{"compound": "wurtzite-structure GaN containing 8.33 at.% calcium and 8.33 at.% silicon relative to total cations", "system": "stress-free, one quasi-random Ga40Ca4Si4N48 cell", "method": "DFT (PBEsol)", "remark": "not checked against measurements", "k_t² [%]": 1.8}
{"compound": "amorphous mixed oxide of indium, gallium and zinc in the atomic proportions 3:1:2", "system": "O atom (bonded to 1 In, 1 Ga and 1 Zn at 1.83 to 2.04 Å), defect-free, quenched sample 5", "method": "r²SCAN with semicore states", "remark": "such values missed their lab check; a learned potential made the glass", "¹⁷O quadrupole coupling constant (C_Q) [MHz]": 3.96}
{"compound": "monoclinic hafnium(IV) oxide", "space_group": "No. 14", "system": "interstitial Ag atom, net spin 1 μB at charge +2 and 0 μB at charge +1", "method": "HISS", "remark": "this method missed its lab check", "trap level Et − Ev (2+/+) [eV]": 2.00, "trap depth Ec − Et (2+/+) [eV]": 4.58}
{"compound": "the first intermediate in the aqueous cleavage of the Ge-Si bond of Ge(OH)3-SiH3 (a cluster model of SiGe) by HF", "system": "3 further explicit waters, etchant at 1 mol/L, associative path; at this point: adduct", "method": "ωB97M-V/SMD//B3LYP-D4", "Ge–Si(leaving group) Wiberg bond index": 0.91, "IAO net charge q(Ge) of the central atom [e]": 1.34, "IAO atomic charge on the departing Si atom [e]": 0.41, "WBI of the newly formed Ge–F bond": 0.39}